Computed values

SevenNet-0 (machine-learned potential) run on In3Ag8Au [P3m1, no. 156], neutral indium on the silver site (In_Ag) (site 3 of 8), vs. pure elements, 48 atoms/cell finished: energy of formation = -0.42 eV
HISS run on RaSnF6 [R-3], neutral He interstitial, 24-atom cell finished: calculated largest gap near E_F = 8.926 eV, calculated HOMO-LUMO energy gap ΔE_HL = 8.926 eV
DFT (r2SCAN) run on chalcopyrite CuBSe2(1 1 0), slab thickness = 9.3 Å finished: surface formation energy = 0.29 J/m^2
DFT (r2SCAN) run on ZrIn3 [I4/mmm], neutral In vacancy (site 1 of 2), 36-atom cell finished: mean outward relaxation of the nearest neighbours around the defect = -0.053 Å, greatest distance moved by any host atom = 0.112 Å
r²SCAN+rVV10+SOC run on LaCuAuGe2 [I-4m2], (100) surface, 6.4 Å film finished: calculated energy gap = 0.00 eV
DFT-PBEsol run on Mo3Ti2(1 0 0) [C2/m, no. 12], slab thickness = 6.3 Å finished: workfunction = 3.43 eV
hybrid DFT (HSE06) run on ZnPd4Sc2Y(11-20) [R-3m, no. 166], slab thickness = 9.1 Å (remark: doubtful: it includes the strain energy of another functional's geometry) finished: surface formation energy = 1.16 J/m^2
DFT (r2SCAN) run on NiTi3Zr3Sb2 [P31m, no. 157], neutral antimony on the titanium site (Sb_Ti), vs. pure elements, 27 atoms/cell finished: energy of formation = 0.29 eV